DFT results

Tl2SrF8 (C2/m) by HSE → computed band gap 4.29 eV
Fe2Te (No. 164) by HSE → computed band gap 0.00 eV
Na3Sc2TiTe6 (C2/m) by r2SCAN+rVV10 → computed band gap 0.51 eV
C8H12CuN6O8 (P21/c) by HSE → computed band gap 4.37 eV
NiRu2Ir6 (C2/m) by HSE → computed band gap 0.00 eV
Ca2Ir4Ga3Sn (No. 115) by r²SCAN → computed band gap 0.00 eV
HgInTeI (No. 156) by r2SCAN+rVV10 → computed band gap 1.15 eV
Rb2EuMgSb2 (No. 115) by HSE → computed band gap 1.49 eV
TlInThCl6 (No. 163) by HSE → computed band gap 4.51 eV
K5GaO4 (No. 59) by HSE → computed band gap 3.45 eV
TiNiRhPt (No. 47) by r²SCAN → computed band gap 0.00 eV
C13H14Cl2CoN2 (No. 11) by HSE → computed band gap 4.05 eV